Computed values

Task: estimate the r²SCAN+rVV10 result for wurtzite-structure GaN containing 8.33 at.% magnesium and 8.33 at.% silicon relative to total cations ((0001) growth plane, -2% biaxial strain, disorder represented by a single quasi-random Ga40Mg4Si4N48 supercell) (remark: not checked against measurements).
Answer: cell parameter a 3.106 angstrom and lattice constant c 5.212 angstrom

Task: estimate the PBEsol (partly with r²SCAN force constants) + T-matrix and Boltzmann transport result for the point defect Ge_Ga in ZnInGaO4 (R3m, no. 160) (orientationally averaged, ordered configuration, +1 charge state, without scattering by free carriers) (remark: the same calculation in r2SCAN missed its lab check on dopants that give free carriers; the defect's scattering is probably a little low; the real, disordered material conducts heat much less well).
Answer: concentration of defects at which the phonon thermal conductivity at 300 K falls by 10% 6.7e+20 cm⁻³

Q: What does LAK on r²SCAN geometries give for an O atom (bonded to 1 In, 1 Ga and 1 Zn; 3.56 Å from the defect) at an O vacancy holding one H (charge +1; as H on metal; the missing O was bonded to 2 Ga and 1 Zn; nearest metals Ga at 2.0 Å, Ga at 2.0 Å, Zn at 2.9 Å, Ga at 3.2 Å and Ga at 3.3 Å) in a-In–Ga–Zn–O with cation ratio In:Ga:Zn = 1:3:2 (remark: such values missed their lab check; a learned potential made the glass)?
A: The ¹⁷O quadrupolar coupling constant C_Q is 4.43 MHz.

Q: What does PBEsol give for Al-doped m-HfO2 (P21/c), 6.25 cat% Al, with 1.56% compensating O vacancies (Hf30Al2O63 SQS supercell, one configuration, matched to the polar phase's (111) plane at 0% biaxial strain, own lowest-energy orientation) (remark: not checked against measurements; the monoclinic phase is strongly distorted)?
A: The average low-frequency dielectric constant at constant strain is 26.1, the εr,⊥ (static, clamped), long axis ~55° and twofold axis ~55° to the film's normal, normal within its acute angle is 21.9, the direction-averaged optical permittivity is 4.84, the lowest principal low-frequency permittivity at constant strain, electronic plus ionic is 16.2, the intermediate principal static dielectric constant at constant strain is 24.3 and the maximum principal static dielectric constant, strain-clamped is 37.6.

Task: estimate the r2SCAN result for H at the Cu/SiO2 coincidence phase boundary, (111) plane of Cu against the O-terminated (0001) plane of α-quartz SiO2 (solute at its lowest-energy site, one per 0.66 nm², with SiO2 strained 2.8% and 2.8% to fit a 4:1 surface-cell match at 0° rotation) (remark: an idealized interface, with no sites tried inside the SiO2).
Answer: d_min(H-O) at the H solute 1.00 angstrom, Bader charge of the H solute 0.67 e and Voronoi atomic volume of segregated H 11.4 Å^3

Q: What does r²SCAN ΔSCF on r²SCAN+rVV10 geometries give for a C atom (bonded to 3 H and Al; one of 2 alike) of intact adsorbed AlMe2F on low-cristobalite SiO2 (101) facet terminated by single silanols at 4.9/nm² (coverage = 0.61/nm2) (remark: its lab check passed, but had no case like this)?
A: The C 1s XPS binding energy referred to the vacuum level of the surface before adsorption and calibrated to a single measured peak is 288.80 eV.

Q: What does ωB97M-V/C-PCM//B3LYP-D4 give for the aqueous cleavage of the Si-N bond of Si(NH2)3-NHSiH3 (a cluster model of silicon nitride) by water (helped by ethylenediamine) (3 further explicit waters, etchant at 1 mol/L, associative path) (remark: this method missed its lab check)?
A: The reactant-complex free energy at 25 °C, referenced to the free reactants is 25.0 kJ/mol, the Gibbs free energy of the first transition state (Si-O bond formation) relative to the separated reactants at 25 °C is 71.9 kJ/mol, the Gibbs free energy at 25 °C of adduct intermediate Int1 referenced to the infinitely separated reactants is 68.9 kJ/mol, the ΔG‡(TS2, H transfer) measured from the separated reactants at 25 °C is 74.0 kJ/mol, the ΔG of the second intermediate vs. separated reactants (adduct, 25 °C) is 62.4 kJ/mol and the Gibbs free energy change at 25 °C from the isolated reactants to the third transition state (transfer of hydrogen) is 69.2 kJ/mol.

Task: estimate the rev-vdW-DF2 result for the reaction CH3CH2CH2CH3* → CH3CH2CH2CH2* + H* on Si-terminated Mo3Si(110) (remark: this method missed its lab check; the barrier may be too low, as DFT didn't follow the whole path).
Answer: activation energy (Ea) relative to the adsorbed reactant state 1.10 eV and TS energy vs. gas-phase reactant 0.68 eV

Task: estimate the r²SCAN on r²SCAN+rVV10 geometries result for a Cl atom (in Cl3MoO; bonded to Mo, and to Ru of the surface) of reacted MoOCl4 (split into Cl3MoO (on Al and Ru) and Cl (on Al and Ru)) on bare RuAl(110) surface (coverage = 1.00/nm2) (remark: other products may be lower).
Answer: ground-state QTAIM charge of Cl -0.48 e, final-state partial charge on Cl from Bader analysis, including the charge of the core hole -0.01 e and core-hole-induced increase in the adsorbate's Bader electron count (overestimates CT) 0.72

Q: What does harmonic transition-state theory on rev-vdW-DF2 give for the reaction CH3I* → CH3* + I* on Si-terminated TaSi2(10-12) (remark: this method missed its lab check on barriers)?
A: The log10 k_fwd (s⁻¹) at 200 °C is 6.9, the log10 k_fwd (s⁻¹) at 300 °C is 7.9, the log10 k_fwd (s⁻¹) at 400 °C is 8.7 and the log₁₀ of the surface reaction probability per collision from the gas phase at 300 °C is -2.4.

Task: estimate the RPBE-D3//r²SCAN+rVV10 result for ZnMe2 adsorbed on fluorinated bixbyite In2O3(111), with 10.1 F per nm² (coverage 0.56 per nm², reacted: split into ZnCH3 (on F) and CH3 (on O), 1 Zn-C bond opened) (remark: not checked against measurements; electrons probably enter the slab's conduction band, so it's sensitive to the cell and method; one of several forms of this termination; other products may be lower).
Answer: ΔE_ads, reactive, from the gas phase (exothermic < 0) -1.83 eV

Q: What does r2SCAN give for polar orthorhombic Hf0.5Zr0.5O2 (space group 29) with cation-site La at 6.25% and compensating O vacancies on 1.56% of the O sublattice (ε = 0% (biaxial), (111) film, Hf15Zr15La2O63 SQS supercell, uniform P reversal along the tetragonal-mediated path) (remark: not checked against measurements; the tetragonal structure is distorted)?
A: The polarization switching barrier is 56.6 meV per formula unit, the E_reversed − E_initial (dopants fixed in place) is 43.1 meV per formula unit and the spontaneous polarisation along c, taken as half the switched charge is 45.5 μC/cm2.

Q: What does PBEsol on HSE06 geometries give for the point defect Mg_Si in 4H-SiC (4H polytype, charge 0, spin 1, on the quasi-cubic site of Si, about Cs symmetry, nucleus: Si with 4 C at 1.85 to 1.90 Å, 3.76 Å from the atom with the most spin, mean of 2 alike) (remark: the isotropic part lacks core polarization)?
A: The isotropic hyperfine constant a(²⁹Si) is 8.27 MHz and the anisotropic ²⁹Si hyperfine constant b (A∥ = a + 2b) is -0.89 MHz.

Task: estimate the r²SCAN+rVV10 result for the reaction Si-O + HF → Si-F + H-O of one molecule with one Si-O bond in FSG (SiOF) with 7 at.% F (modeled as Si36F8O68) (at one 1.62 Å bond picked for a low transition state, with the attacked Si bonded to 1 F and 3 O, and the leaving O to 2 Si at an angle of 122° to the bond, before the molecule comes) (remark: the glass is a bond-switching model).
Answer: Bader charge on the attacked Si atom 3.27 e and net Bader charge on the departing O -1.62 e

Task: estimate the HSE06+rVV10 on r²SCAN+rVV10 geometries result for one Ca atom on free-standing monolayer 1H-MoS2 with one Mo vacancy (where it lands, in a periodic sheet of 80 atoms).
Answer: HOMO energy relative to the vacuum level on the atom's side -5.09 eV and lowest unoccupied level relative to vacuum on the atom side -4.25 eV

Q: What does r2SCAN give for a Ga atom (bonded to 4 O; 3.46 Å from the defect) at interstitial H (charge -1; as H on metal; nearest metals Zn at 1.7 Å, Ga at 1.9 Å, Zn at 2.6 Å, Ga at 2.9 Å and In at 3.0 Å) in amorphous In-Ga-Zn oxide (In:Ga:Zn = 1:2:1) (remark: such values missed their lab check; a learned potential made the glass; usually not the lowest form at this charge; includes a lasting rearrangement of the glass; the sign means little, as η is near 1)?
A: The ⁷¹Ga quadrupolar coupling constant C_Q is -14.0 MHz and the ηQ is 0.90.

Task: estimate the optB88-vdW//r²SCAN+rVV10 result for the reaction Ru(dmbd)(CO)3 → C9H9O3Ru* + H* (by C-H scission; Ru(dmbd)(CO)3 = tricarbonyl(2,3-dimethylbutadiene)ruthenium) at a full inhibitor layer of acetic acid (bound by AcOH → C2H3O2* + ½ H2; 7.6 per nm²), less one molecule per cell, on bare ruthenium(0001) (1.57 nm² supercell) (remark: not checked against measurements).
Answer: energy of the transition state with respect to the separated reactants 1.57 eV, activation barrier relative to the adsorbed state 2.21 eV and ΔETS = ETS(with inhibitor) − ETS(without inhibitor), best site on each surface 4.44 eV

Q: What does optB88-vdW//rev-vdW-DF2 give for the reaction Al(CH3)3* → Al(CH3)2* + CH3* on Al-terminated θ-CuAl2(001) precovered with 15.7 Al per nm² (surface cell area 1.46 nm²) (remark: the same calculation in rev-vdW-DF2 missed its lab check on clean surfaces' barriers; the surface itself rearranges; an adsorbed state may be short-lived)?
A: The activation energy (Ea) relative to the adsorbed reactant state is 0.04 eV.

Task: estimate the r²SCAN + T-matrix and Boltzmann transport result for the point defect P_O in beta-Ga2O3 (3-fold O site (bonded to 2 tetrahedral Ga), q = -1, off-site P, without phonon–carrier scattering, orientational average) (remark: this method missed its lab check on dopants that give free carriers; the defect's scattering is probably a little low).
Answer: concentration of defects at which the phonon thermal conductivity at 300 K falls by 10% 3e+19 cm⁻³ and concentration of defects at which the phonon thermal conductivity at 300 K falls by 50% 5e+20 cm⁻³

Task: estimate the r²SCAN-D4//ωB97X-D3(BJ) result for dissociative electron ionisation of an isolated WF4Cl2 molecule into WF4Cl⁺, atomic chlorine and 2 outgoing electrons (remark: not checked against measurements).
Answer: Eth (thermochemical, 0 K) 11.85 eV

Task: estimate the DD-PBE0 on HSE06 geometries result for the point defect C_i in m-HfO2 (charge +1, spin 1/2, about C1 symmetry, nucleus: Hf with 7 O at 2.04 to 2.32 Å, 3.35 Å from the atom with the most spin).
Answer: site spin magnetisation (Voronoi-cell integration) 0.010 electrons

Task: estimate the HSE06 result for the point defect B_i in Ge.
Answer: nearest-neighbor B-Ge distance (charge state -1) 2.00 angstrom

Q: What does LAK + Landauer transport give for P at the Σ3 (111)[1-10] symmetric tilt grain boundary in bcc Mo (interstitial solute, 5.82×10¹⁴ atoms/cm²) (remark: the same calculation in r2SCAN missed its lab check on pure metals' clean boundaries; the solute changed the boundary's structure; may not be converged)?
A: The segregation-induced change in GB specific resistance is 0.471 fΩ m², the RA product is 1.28 fΩ m², the mean electron reflection probability is 59.8 % and the Landauer conductance per unit area is 0.4675 ×10¹⁵ S/m².

Q: What does r²SCAN+rVV10 give for an inhibitor layer of trimethoxy(propyl)silane (bound by Si(nPr)(OMe)3 → SiC5H13O2* + CH3O*) on amorphous MoO3 with 4.1 OH/nm² (model of the native oxide on Mo) (surface cell area 1.46 nm², 0.7 molecules nm⁻²) (remark: one patch of a glass that a learned potential made; the reference surface relaxed to a lower form)?
A: The mean surface-adsorbate Si-O bond length is 1.67 angstrom, the average total Bader charge of the largest chemisorbed fragment of a molecule is 0.91 e and the μ_cell(inhibited) − μ_cell(uninhibited), positive for the positive end outward is 0.40 e Å.

Task: estimate the CCSD(T)//PBE0-D3(BJ) result for the gas-phase reaction GaH3 → GaH2 + H (remark: not checked against measurements).
Answer: ΔH_diss(298 K) of the bond 341.3 kJ/mol

Q: What does PW6B95-D3(BJ)//ωB97X-D3(BJ) give for the exchange reaction MoF5(g) + SiH2Cl2(g) → MoClF4(g) + SiH2ClF(g) (remark: not checked against measurements)?
A: The Δ‡H at 298 K (doublet PES, referenced to separated reactants) is 7.0 kJ/mol.

Task: estimate the r²SCAN+rVV10 result for an isolated slab with 8 metal-atom layers built from bulk ferroelectric Pca21 ZrO2 in the (011) orientation (P ∥ c, 3 H2O(ads) per face, 38 Å² cell) (remark: not checked against measurements).
Answer: mean bond length in cation plane 1 from the P+ surface 2.134 angstrom, mean bond length in cation plane 2 from the P+ surface 2.145 angstrom, mean bond length in cation plane 3 from the P+ surface 2.138 angstrom, mean bond length in cation plane 4 from the P+ surface 2.133 angstrom, mean bond length in cation plane 5 from the P+ surface 2.131 angstrom and mean bond length in cation plane 6 from the P+ surface 2.139 angstrom

Task: estimate the r²SCAN-D4//PBE0-D3(BJ) result for the gas-phase reaction HfCp2Cl2 + HF → HfCp2FCl + HCl.
Answer: enthalpy change of the reaction at 298 K -18.9 kJ/mol

Q: What does PBEsol give for the band of the antisymmetric Si-C stretch of CH3 bonded to Si (mixed with the rock of CH3 bonded to Si; 2 modes per cell) at the reacting site after the step O-H* + SiMe3Cl → O-SiMe3* + HCl on α-Al2O3(0001) (hydroxylated, bridging OH: 15.3 nm⁻²) (cell area 1.4 nm²) (remark: such values missed their lab check in r2SCAN+rVV10; the product may have lower forms)?
A: The intensity-weighted band centre (harmonic) is 652 cm-1.

Q: What does r²SCAN+rVV10 give for an isolated slab with 8 metal-atom layers built from bulk ferroelectric Pca21 Hf0.5Zr0.5O2 in the (011) orientation (polar axis [001], Hf planes alternating with Zr planes, O → 2 F substitution at a coverage of 2 per 37 Å² on each surface) (remark: not checked against measurements)?
A: The average bond length of 3-fold coordinated O at the positive polar surface is 2.09 angstrom and the mean QTAIM charge of O with 3 nearest-neighbour cations at the polarisation's positive face is -1.30 e.

Q: What does r²SCAN+rVV10//rev-vdW-DF2 give for chlorine adatom layer on the aluminum-terminated Al3Ta(110) surface (surface cell area 1.4 nm²) (remark: not checked against measurements; the surface itself rearranges)?
A: The adsorbate formation energy averaged over the layer, 7.2 nm⁻², with the chemical potential set by Cl2(g) is -2.39 eV, the adsorbate formation energy averaged over the layer, 8.6 nm⁻², with the chemical potential set by Cl2(g) is -2.36 eV and the adsorbate formation energy averaged over the layer, 10.0 nm⁻², with the chemical potential set by Cl2(g) is -2.29 eV.

Q: What does HSE06 ΔSCF on r²SCAN geometries give for the O atom (of those within 4 Å) whose 1s level changes most at an O vacancy (charge 0) in a-In–Ga–Zn–O with cation ratio In:Ga:Zn = 2:1:3 (remark: not checked against measurements; a learned potential made the glass; some sites may ionize in a larger cell; some sites include a lasting rearrangement of the glass)?
A: The O 1s XPS binding-energy shift from the element's mean in the defect-free film (8-site average) is -0.27 eV, the Eb(O 1s, lowest of 8 sites) − Eb(O 1s, defect-free film mean) is -1.14 eV, the shift in O 1s core-electron binding energy (ΔCEBE) from the O average of the film without defects, maximum of 8 sites is 0.28 eV and the 1-standard-deviation spread of the O 1s XPS chemical shift over 8 sites is 0.47 eV.